Simulation summary

Compound	Space group	Method	Result
Cu1 P3 Si2	Cc	r2SCAN shifted to the HSE06 gap	index of refraction at 589 nm approximately perpendicular to the bc-plane 3.99; refractive index nb at 589 nm 4.17; refractive index at 589 nm at 3° to the c axis 4.50
Mg1 Nb2 Rh2	P4/mbm	r2SCAN meta-GGA	nearest-neighbour Nb–Rh distance 2.65 Å; smallest magnesium–magnesium separation d_min 2.94 Å